{"compound": "Mg6ZnS7", "space_group": "R-3m", "system": "-1.5% uniaxial strain along [0001]", "method": "MACE-MPA-0 (machine-learned potential)", "energy relative to the unstrained cell [meV/atom]": 1.564, "uniaxial stress, positive in tension [GPa]": -1.903}